Computed values

Within PBEsol on HSE06 geometries, B on C's site next to Ge on C's site in C (space group Fd-3m) (charge 0, spin 1/2, about C3v symmetry, nucleus: C with 4 C at 1.52 to 1.56 Å, 4.23 Å from the atom with the most spin, mean of 3 alike) is found to have an isotropic ¹³C hyperfine coupling a of 5.04 MHz, an axial ¹³C hyperfine coupling b (A∥ = a + 2b) of 2.53 MHz and a net spin on the atom (in its Voronoi cell) of 0.018 electrons.